Calculated properties

| Compound | Space group | System | Theory | Remark | Surface energy [J/m²] |
|---|---|---|---|---|---|
| lanthanum vanadate | P4/nbm | (100)-oriented surface, 5.7 Å film | r2SCAN+rVV10 | - | 0.7 |
| Sn$_{2}$CaK$_{2}$S$_{4}$ | C2/m | (010)-oriented surface, 6.0 Å film | r2SCAN+rVV10 | - | 0.5 |
| CdFrP | P4/nmm | (101)-oriented surface, 8.0 Å film | r2SCAN+rVV10 | doubtful: it includes the strain energy of another functional's geometry | 0.5 |
| InAgAu$_{2}$Sb | P3m1 | (11$\bar{2}$0)-oriented surface, 4.3 Å film | r²SCAN | - | 0.6 |
| RhIr$_{2}$Fe | I4/mmm | (100)-oriented surface, 7.6 Å film | HSE | doubtful: it includes the strain energy of another functional's geometry | 2.8 |
| rhenium trioxide | P6/mmm | (10$\bar{1}$0)-oriented surface, 6.2 Å film | HSE | doubtful: it includes the strain energy of another functional's geometry | 1.0 |
| alpha-osmium tetraphosphide | - | (010)-oriented surface, 4.7 Å film | HSE | - | 1.7 |
| FeCo4Ni4 | I4/mmm | (001) surface, 5.2 Å film | PET-OMat-S (machine-learned potential) | - | 2.5 |
| IrCu | C2/m | (100) surface, 17.1 Å film | PET-OMAD-S (machine-learned potential) | - | 1.9 |
| GaAl2PSb2 | Cm | (010) surface, 6.3 Å film | r2SCAN+D3(BJ)-ATM | - | 0.8 |
| GaNi$_{3}$Mn | C2/c | (010)-oriented surface, 12.9 Å film | r²SCAN | - | 2.3 |
| SnHfSc | P4/nmm | (100)-oriented surface, 6.3 Å film | GGA-PBEsol | - | 1.7 |
| ZnNi$_{4}$ | I4/m | (100)-oriented surface, 8.3 Å film | GGA-PBEsol | - | 2.5 |
| Ca4PdAg | P4/mcc | (101) surface, 9.5 Å film | DFT-LDA | doubtful: it includes the strain energy of another functional's geometry | 0.6 |
| Ti4SbN2S | P-6m2 | (11-20) surface, 7.9 Å film | r²SCAN | - | 1.6 |
| PdAl4Si | I41/amd | (110) surface, 6.3 Å film | DFT-LDA | doubtful: it includes the strain energy of another functional's geometry | 1.3 |